Simulation summary

- BiSb2GaSe6 (Cm): r2SCAN+rVV10 electron effective mass m* 0.30 mₑ
- MgPbSnS3 (P3m1): r2SCAN meta-GGA electron effective mass m* 0.30 mₑ
- ZrHf2S6 (P-31m): DFT-LDA electron effective mass m* 0.58 mₑ
- Ag2Al6AsP3Te4 (Fmm2): r2SCAN meta-GGA electron effective mass m* 0.40 mₑ
- Ba2SrPb2Nb4O15 (P3m1): mBEEF (remark: doubtful) electron effective mass m* 0.91 mₑ
- ordered Na1.5Li0.5MnBr2Cl2 (Pm): DFT (PBEsol) (remark: doubtful) electron effective mass m* 2.04 mₑ
- BiSbS3 (C2/m): r2SCAN meta-GGA electron effective mass m* 0.24 mₑ
- ordered In0.6Al0.4As0.2Sb0.8 (I-4m2): r2SCAN+D3(BJ)-ATM electron effective mass m* 0.05 mₑ
- stannite Ag2CdGeSe4 (I-42m): r2SCAN meta-GGA (remark: doubtful: the gap is so narrow that the bands may be inverted) electron effective mass m* 0.06 mₑ
- ordered In0.2Ga0.8P0.4As0.6 (I-4m2): HISS electron effective mass m* 0.09 mₑ
- Sr3Zr2PbO9 (P-3m1): r2SCAN meta-GGA electron effective mass m* 0.65 mₑ
- La2GeI2 (P-3m1), sheet, 2-layer slab: r2SCAN+D3(BJ) electron effective mass m* 0.31 mₑ